First-principles data

r2SCAN gives monoclinic Fe-Ni-Pt compound Fe2Ni5Pt4 (C2/m) a field gradient Vzz (Fe) of 0.57 ×10²¹ V/m² and a field gradient's asymmetry (Fe) of 0.70. r2SCAN gives orthorhombic thallium cadmium fluoride TlCd2F5 (Cmcm) an energy above hull of 48 meV/atom, a cohesive energy of 3.38 eV/atom, a density of 6.26 g/cm³ and a formation energy with spin-orbit coupling of -2.274 eV/atom.